First-principles data

Within r²SCAN, host-atom diffusion along the Σ9 (221)[1$\bar{1}$0] symmetric tilt CSL boundary in Rh (fcc) (remark: this method missed its lab check) is found to have an activation energy for Rh vacancy migration along [1$\bar{1}$0] of 0.76 eV, an activation energy for Rh vacancy migration along [11$\bar{4}$] of 0.76 eV, an E$_m$^SIA along [1$\bar{1}$0] for Rh of 0.93 eV and an E$_m$^SIA along [11$\bar{4}$] for Rh of 1.16 eV.